First-principles data

At the HSE06@PBE level, ordered In0.5Ga0.5P (Pmn2_1) (under +4.5% shear between [001] and [100]) shows a calculated band gap of 1.7 eV. When unstrained In0.5Ga0.5P (phase not stated) is measured, the band gap is 1.8 eV.

At the r2SCAN meta-GGA level, Al1 O6 Y3 (R3) (remark: without LO-TO splitting) shows a highest zone-center phonon frequency of 655 cm⁻¹.

At the PET-OMat-S+D3(BJ) (machine-learned potential) level, S3 Se3 Sn2 Ti1 (P3m1) shows a shear modulus (Hill average) of 20.91 GPa, a Young's modulus (Hill average) of 53.35 GPa, an elastic constant C11 of 112.2 GPa, an elastic constant C12 of 38.74 GPa, an elastic constant C13 of 15.42 GPa and an elastic constant C33 of 42.72 GPa.

At the DFT (PBEsol) level, Co6 Mn1 Pt1 (P4/mmm) (+1.5% (100) biaxial strain) shows a volume of 11 Å³ per atom.